Crystal; Case; Method; Remark; Relaxation volume in charge state +2 with the Fermi level at the valence band maximum [Å3]; ΔV_rel (q = +2, E_F = E_C) [Å3]
theta-aluminum oxide; interstitial Hf atom (Hf_i), lowest-energy structure on the migration pathway; DFT-r2SCAN; "depends on the cell's size; a rival form or path lies close; not checked against measurements"; 28.1; 42.4